Computed values

Al3P2As in Imm2, (010) surface, 5.9 Å film
functional: HSE06@PBE
ionization potential: 5.79 eV

In1 N3 Sc1 Y1 in Imm2, (010) surface plane, d_slab = 4.7 Å
functional: GGA-PBEsol
ionization potential: 3.74 eV

thortveitite-type cadmium diarsenate in C2/m, (110) surface plane, d_slab = 11.1 Å
functional: PBE+D3
ionization potential: 7.23 eV

Na6 Sn2 Zn1 in C2/m, (010) surface plane, d_slab = 5.5 Å
functional: r²SCAN
ionization potential: 2.27 eV

Ge1 Se2 Sn1 in Pmc21, isolated sheet, 4 layers thick
functional: DFT-LDA
remark: doubtful
ionization potential: 4.90 eV

delafossite copper indium oxide, (11-20) surface plane, d_slab = 6.7 Å
functional: r²SCAN
ionization potential: 4.64 eV

Hg4 Mg1 S5 in I-4m2, (100) surface plane, d_slab = 8.3 Å
functional: GGA-PBEsol
ionization potential: 5.68 eV

Ge2 S5 Sc2 in P-3m1, isolated sheet, 1 monolayer
functional: optB88-vdW
ionization potential: 6.23 eV

As1 I6 Sb1 in R3, isolated sheet, 1 monolayer
functional: PBEsol+D3(BJ)
ionization potential: 5.80 eV

O4 Si1 Sn1 in Cmmm, (010) surface plane, d_slab = 16.3 Å
functional: GGA-PBEsol
ionization potential: 7.20 eV

hafnium zirconate, isolated sheet
functional: HSE
ionization potential: 8.96 eV

boron monophosphide, isolated sheet
functional: GGA-PBE
ionization potential: 5.23 eV

LaAlO3 in I4/mcm, (100) surface, 10.8 Å film
functional: WC
ionization potential: 6.12 eV

rutile GeO2 in P42/mnm, (110) surface, 6.3 Å film
functional: GGA-PBEsol
ionization potential: 8.08 eV

1T-platinum(IV) selenide, isolated sheet, 2 layers thick
functional: GGA-PBE
ionization potential: 4.72 eV

Br6 Cd1 Ge1 in R3, isolated sheet, 3 layers thick
functional: PBE+D3
remark: doubtful
ionization potential: 6.85 eV